Calculated properties

formula	space group	case	functional	specific surface energy [J m-2]
Sr6Sb3O	Cmc21	(110)-oriented surface	r²SCAN+rVV10	0.5